DFT results

Q: What does r2SCAN give for a ruthenium-on-titanium substitution in tetragonal BaTiO3 (remark: the perfect host is probably unstable at 0 K)?
A: The Bader charge of the Ru atom in charge state -2 is 1.35 e.

Q: What does r2SCAN+rVV10 give for a ruthenium-on-boron substitution in h-BN [P63/mmc]?
A: The Bader charge of the Ru atom in charge state +2 is 1.46 e, the Bader charge of the Ru atom in charge state +1 is 1.30 e, the Bader charge of the Ru atom in charge state 0 is 1.12 e, the Bader charge of the Ru atom in charge state -1 is 0.87 e and the Bader charge of the Ru atom in charge state -2 is 0.65 e.

Q: What does r2SCAN give for ruthenium in an interstitial position in GaAl7N8 [Cm] (an ordered alloy) (remark: this charge state isn't settled)?
A: The Bader charge of the Ru atom in charge state 0 is -0.32 e.

Task: estimate the r2SCAN+rVV10 result for ruthenium in an interstitial position in InP.
Answer: Bader charge of the Ru atom in charge state 0 -0.12 e

Q: What does r2SCAN give for Ru on La's site in hexagonal La2O3 [P-3m1]?
A: The Bader charge of the Ru atom in charge state -3 is 0.26 e.